We ran harmonic transition-state theory on optB88-vdW//rev-vdW-DF2 on the step MoH* + H* ⟶ H2* + Mo* on the Mo(321) slab (remark: the same calculation in rev-vdW-DF2 missed its lab check on barriers; probably too high; no saddle, and the path may rise further) and found that its log10 of the forward rate constant in s⁻¹ (200 °C, per site at unit coverages) is 2.4, its log10 of the forward rate constant in s⁻¹ (300 °C, per site at unit coverages) is 4.5, its log10 of the forward rate constant in s⁻¹ (400 °C, per site at unit coverages) is 6.0 and its log10 of the backward rate constant in s⁻¹ (300 °C, per site at unit coverages) is 13.1. We ran harmonic transition-state theory on optB88-vdW//rev-vdW-DF2 on the bond-breaking step that turns adsorbed CH2CCCHCHC into adsorbed CHCCCHCHC plus hydrogen adatom on Ni/Si-terminated NiSi(111) (remark: the same calculation in rev-vdW-DF2 missed its lab check on barriers) and found that its log10 of the forward rate constant in s⁻¹ (200 °C) is -1.3, its log10 of the forward rate constant in s⁻¹ (300 °C) is 1.3, its log10 of the forward rate constant in s⁻¹ (400 °C) is 3.1 and its log10 of the backward rate constant in s⁻¹ (300 °C, per site at unit coverages) is 2.0. We ran harmonic transition-state theory on rev-vdW-DF2 on the reaction Co(acac)3* → Co(CH3C(O)CHC(CH2)O)(acac)2* + H* on Al/Co-terminated CoAl(110) (acac: acetylacetonate) (remark: this method missed its lab check on barriers) and found that its log10 of the forward rate constant in s⁻¹ (200 °C) is 11.9, its log10 of the forward rate constant in s⁻¹ (300 °C) is 12.0, its log10 of the forward rate constant in s⁻¹ (400 °C) is 12.1 and its log10 of the reaction probability per collision from the gas (300 °C) is 0.0. When the reaction CH2NH* → CHNH* + H* on Ru(0001) is calculated with harmonic transition-state theory on r²SCAN+rVV10//rev-vdW-DF2 (remark: the same calculation in rev-vdW-DF2 missed its lab check on barriers), the log10 of the forward rate constant in s⁻¹ (200 °C) is 13.0, the log10 of the forward rate constant in s⁻¹ (300 °C) is 13.1, the log10 of the forward rate constant in s⁻¹ (400 °C) is 13.1, the log10 of the backward rate constant in s⁻¹ (300 °C, per site at unit coverages) is 7.0 and the log10 of the reaction probability per collision from the gas (300 °C) is 0.0. When the reaction Ti(cyclo[CCHCHCHCH])(CH3)2(Cp)* → Ti(CH3)2(Cp)* + cyclo[CCHCHCHCH]* on Al-terminated Al3Ti(110) is calculated with harmonic transition-state theory on rev-vdW-DF2 (remark: this method missed its lab check on barriers; the barrier may be too low, as DFT didn't follow the whole path), the log10 of the forward rate constant in s⁻¹ (200 °C) is 3.7, the log10 of the forward rate constant in s⁻¹ (300 °C) is 5.5, the log10 of the forward rate constant in s⁻¹ (400 °C) is 6.7 and the log10 of the backward rate constant in s⁻¹ (300 °C, per site at unit coverages) is 5.1. We ran harmonic transition-state theory on rev-vdW-DF2 on scission of surface-bound Al(CH3)3Cl into surface-bound Al(CH3)2Cl and CH3 on Rh(111) (remark: this method missed its lab check on barriers; a pose with a barely broken bond is lower; an earlier saddle may be higher) and found that its log10 of the forward rate constant in s⁻¹ (200 °C) is 12.4, its log10 of the forward rate constant in s⁻¹ (300 °C) is 12.5 and its log10 of the forward rate constant in s⁻¹ (400 °C) is 12.6. When the ligand-loss step on Al/Ir-terminated IrAl(110) (Ir(CH3C(O)CHC(CH2)O)(CO)2* → Ir(CO)2* + CH3C(O)CHC(CH2)O*) is calculated with harmonic transition-state theory on RPBE//rev-vdW-DF2, the log10 of the forward rate constant in s⁻¹ (200 °C) is 5.8, the log10 of the forward rate constant in s⁻¹ (300 °C) is 7.3, the log10 of the forward rate constant in s⁻¹ (400 °C) is 8.3 and the log10 of the backward rate constant in s⁻¹ (300 °C, per site at unit coverages) is 0.5. When the reaction SiFI* → SiF* + I* on Ru/Si-terminated CsCl-type RuSi(110) is calculated with harmonic transition-state theory on optB88-vdW//rev-vdW-DF2 (remark: the same calculation in rev-vdW-DF2 missed its lab check on barriers), the log10 of the forward rate constant in s⁻¹ (200 °C) is 11.3, the log10 of the forward rate constant in s⁻¹ (300 °C) is 11.5, the log10 of the forward rate constant in s⁻¹ (400 °C) is 11.6 and the log10 of the backward rate constant in s⁻¹ (300 °C, per site at unit coverages) is 8.8. When the reaction CH3C(CH)N* → CH3C(C)N* + H* on Al-terminated Al3Ta(110) is calculated with harmonic transition-state theory on r²SCAN+rVV10//rev-vdW-DF2 (remark: the same calculation in rev-vdW-DF2 missed its lab check on barriers; no saddle, as the path falls straight to the products), the log10 of the forward rate constant in s⁻¹ (200 °C) is -2.9, the log10 of the forward rate constant in s⁻¹ (300 °C) is -0.3, the log10 of the forward rate constant in s⁻¹ (400 °C) is 1.5 and the log10 of the backward rate constant in s⁻¹ (300 °C, per site at unit coverages) is 3.0. We ran harmonic transition-state theory on r²SCAN+rVV10//rev-vdW-DF2 on the reaction Ni(acac)* → Ni(CH3C(O)CC(CH3)O)* + H* on Al/Ni-terminated NiAl(110) (acac: acetylacetonate) (remark: the same calculation in rev-vdW-DF2 missed its lab check on barriers; the barrier may be too low, as DFT didn't follow the whole path) and found that its log10 of the forward rate constant in s⁻¹ (200 °C) is 1.3, its log10 of the forward rate constant in s⁻¹ (300 °C) is 3.4, its log10 of the forward rate constant in s⁻¹ (400 °C) is 4.9 and its log10 of the backward rate constant in s⁻¹ (300 °C, per site at unit coverages) is 3.8. When the reaction N2* → 2 N* on Ir(211) is calculated with harmonic transition-state theory on r²SCAN+rVV10//rev-vdW-DF2 (remark: the same calculation in rev-vdW-DF2 missed its lab check on barriers; a much lower path may exist), the log10 of the forward rate constant in s⁻¹ (200 °C) is -3.9, the log10 of the forward rate constant in s⁻¹ (300 °C) is -1.2, the log10 of the forward rate constant in s⁻¹ (400 °C) is 0.6, the log10 of the backward rate constant in s⁻¹ (300 °C, per site at unit coverages) is -4.0 and the log10 of the reaction probability per collision from the gas (300 °C) is -7.0. We ran harmonic transition-state theory on RPBE//rev-vdW-DF2 on the reaction Ti(CH3)2Cp2* → Ti(cyclo[CCHCHCHCH])(CH3)2(Cp)* + H* on Si-terminated C54-TiSi2(111) (remark: the reactant is unbound in this method, so this means little) and found that its log10 of the forward rate constant in s⁻¹ (200 °C) is -4.3, its log10 of the forward rate constant in s⁻¹ (300 °C) is -1.6 and its log10 of the forward rate constant in s⁻¹ (400 °C) is 0.3. We ran harmonic transition-state theory on rev-vdW-DF2 on RuHF4* + H* → RuF4* + H2* on Al-terminated RuAl(100) (remark: this method missed its lab check on barriers) and found that its log10 of the forward rate constant in s⁻¹ (200 °C, per site at unit coverages) is -5.5, its log10 of the forward rate constant in s⁻¹ (300 °C, per site at unit coverages) is -2.3, its log10 of the forward rate constant in s⁻¹ (400 °C, per site at unit coverages) is 0.0 and its log10 of the backward rate constant in s⁻¹ (300 °C, per site at unit coverages) is -4.7. We ran harmonic transition-state theory on rev-vdW-DF2 on the surface reaction IrCl(CO)3(a) → IrCl(CO)2(a) + CO(a) over Si-terminated IrSi(011) (axes b < a < c) (remark: this method missed its lab check on barriers; it probably has a faster way to split) and found that its log10 of the forward rate constant in s⁻¹ (200 °C) is 12.1, its log10 of the forward rate constant in s⁻¹ (300 °C) is 12.2, its log10 of the forward rate constant in s⁻¹ (400 °C) is 12.3, its log10 of the backward rate constant in s⁻¹ (300 °C, per site at unit coverages) is 7.5 and its log10 of the reaction probability per collision from the gas (300 °C) is 0.0. When scission of surface-bound W(C2H5)Cl4 into surface-bound WCl4 and C2H5 on W(110) is calculated with harmonic transition-state theory on rev-vdW-DF2 (remark: this method missed its lab check on barriers; only an estimate, as no saddle converged), the log10 of the forward rate constant in s⁻¹ (200 °C) is 9.3, the log10 of the forward rate constant in s⁻¹ (300 °C) is 9.9, the log10 of the forward rate constant in s⁻¹ (400 °C) is 10.3 and the log10 of the backward rate constant in s⁻¹ (300 °C, per site at unit coverages) is 3.7. When the reaction Pt(CH3)2* + O* → Pt(CH2)(CH3)* + OH* on Pt(111) is calculated with harmonic transition-state theory on optB88-vdW//rev-vdW-DF2 (remark: the same calculation in rev-vdW-DF2 missed its lab check on barriers), the log10 of the forward rate constant in s⁻¹ (200 °C, per site at unit coverages) is 0.3, the log10 of the forward rate constant in s⁻¹ (300 °C, per site at unit coverages) is 2.3, the log10 of the forward rate constant in s⁻¹ (400 °C, per site at unit coverages) is 3.7 and the log10 of the backward rate constant in s⁻¹ (300 °C, per site at unit coverages) is 1.3. We ran harmonic transition-state theory on rev-vdW-DF2 on the reaction MoCl3* → MoCl2* + Cl* on Mo/N-terminated β-Mo2N(001) (remark: this method missed its lab check on barriers) and found that its log10 of the forward rate constant in s⁻¹ (200 °C) is 12.3, its log10 of the forward rate constant in s⁻¹ (300 °C) is 12.3, its log10 of the forward rate constant in s⁻¹ (400 °C) is 12.3 and its log10 of the backward rate constant in s⁻¹ (300 °C, per site at unit coverages) is 9.1. We ran harmonic transition-state theory on optB88-vdW//rev-vdW-DF2 on scission of surface-bound CH2C(CH2)N into surface-bound CH2CN and CH2 on Cu(111) (remark: the same calculation in rev-vdW-DF2 missed its lab check on barriers) and found that its log10 of the forward rate constant in s⁻¹ (200 °C) is 1.2, its log10 of the forward rate constant in s⁻¹ (300 °C) is 3.5, its log10 of the forward rate constant in s⁻¹ (400 °C) is 5.0 and its log10 of the backward rate constant in s⁻¹ (300 °C, per site at unit coverages) is 7.2. We ran harmonic transition-state theory on rev-vdW-DF2 on the reaction CH2NH2* → CH2* + NH2* on Al-terminated γ-TiAl(110) (remark: this method missed its lab check on barriers) and found that its log10 of the forward rate constant in s⁻¹ (200 °C) is 5.8, its log10 of the forward rate constant in s⁻¹ (300 °C) is 7.1, its log10 of the forward rate constant in s⁻¹ (400 °C) is 8.1 and its log10 of the backward rate constant in s⁻¹ (300 °C, per site at unit coverages) is -3.8. When SiH4* → SiH3* + H* on O-precovered, Si-terminated tetragonal MoSi2(112) (12.1 O/nm²) (supercell area of 1.24 nm²) is calculated with harmonic transition-state theory on RPBE//rev-vdW-DF2 (remark: the surface itself rearranges; the layer has a lower arrangement that the search missed; the barrier may be too high, as the path starts above the reactants' lowest state; the layer rearranges into a higher form than its reference, and a lower one may exist; may include a further rebuilding of the surface), the log10 of the forward rate constant in s⁻¹ (200 °C) is 0.7, the log10 of the forward rate constant in s⁻¹ (300 °C) is 2.7, the log10 of the forward rate constant in s⁻¹ (400 °C) is 4.1 and the log10 of the backward rate constant in s⁻¹ (300 °C, per site at unit coverages) is 5.4. When SiHBr3(a) → SiBr3(a) + H(a) on the Si-terminated (10-12) face of TaSi2 is calculated with harmonic transition-state theory on r²SCAN+rVV10//rev-vdW-DF2 (remark: the same calculation in rev-vdW-DF2 missed its lab check on barriers; the saddle is mainly another motion than the bond's breaking), the log10 of the forward rate constant in s⁻¹ (200 °C) is 11.9, the log10 of the forward rate constant in s⁻¹ (300 °C) is 12.0, the log10 of the forward rate constant in s⁻¹ (400 °C) is 12.0, the log10 of the backward rate constant in s⁻¹ (300 °C, per site at unit coverages) is 3.0 and the log10 of the reaction probability per collision from the gas (300 °C) is -0.9. We ran harmonic transition-state theory on rev-vdW-DF2 on the reaction vtms* → Si(CH3)2(CHCH2)* + CH3* on Al-terminated θ-CuAl2(001) (vtms: vinyltrimethylsilane, SiC5H12) (remark: this method missed its lab check on barriers) and found that its log10 of the forward rate constant in s⁻¹ (200 °C) is -4.9, its log10 of the forward rate constant in s⁻¹ (300 °C) is -1.9, its log10 of the forward rate constant in s⁻¹ (400 °C) is 0.3, its log10 of the backward rate constant in s⁻¹ (300 °C, per site at unit coverages) is -1.0 and its log10 of the reaction probability per collision from the gas (300 °C) is -7.4. When MoF6(a) → MoF5(a) + F(a) on the Si-terminated (110) face of Mo3Si is calculated with harmonic transition-state theory on r²SCAN+rVV10//rev-vdW-DF2 (remark: the same calculation in rev-vdW-DF2 missed its lab check on barriers; the barrier may be too low, as DFT didn't follow the whole path), the log10 of the forward rate constant in s⁻¹ (200 °C) is 1.5, the log10 of the forward rate constant in s⁻¹ (300 °C) is 3.2, the log10 of the forward rate constant in s⁻¹ (400 °C) is 4.4, the log10 of the backward rate constant in s⁻¹ (300 °C, per site at unit coverages) is -4.9 and the log10 of the reaction probability per collision from the gas (300 °C) is 0.0. We ran harmonic transition-state theory on rev-vdW-DF2 on the reaction HCOO* → CO2* + H* on Co(0001) (remark: this method missed its lab check on barriers) and found that its log10 of the forward rate constant in s⁻¹ (200 °C) is 5.3, its log10 of the forward rate constant in s⁻¹ (300 °C) is 6.6, its log10 of the forward rate constant in s⁻¹ (400 °C) is 7.6 and its log10 of the backward rate constant in s⁻¹ (300 °C, per site at unit coverages) is 5.9. When the reaction SiHN(CH3)2* → SiN(CH3)2* + H* on Si-terminated PtSi(011) (axes b < a < c) is calculated with harmonic transition-state theory on r²SCAN+rVV10//rev-vdW-DF2 (remark: the same calculation in rev-vdW-DF2 missed its lab check on barriers), the log10 of the forward rate constant in s⁻¹ (200 °C) is 6.8, the log10 of the forward rate constant in s⁻¹ (300 °C) is 7.9, the log10 of the forward rate constant in s⁻¹ (400 °C) is 8.7 and the log10 of the backward rate constant in s⁻¹ (300 °C, per site at unit coverages) is 6.2. When the reaction BH2OC(CH3)(CHC(CH3)(O))* → acac* + BH2* on Ni(111) (acac: acetylacetonate) is calculated with harmonic transition-state theory on RPBE//rev-vdW-DF2 (remark: the reactant is unbound in this method, so this means little), the log10 of the forward rate constant in s⁻¹ (200 °C) is 5.3, the log10 of the forward rate constant in s⁻¹ (300 °C) is 6.7 and the log10 of the forward rate constant in s⁻¹ (400 °C) is 7.7.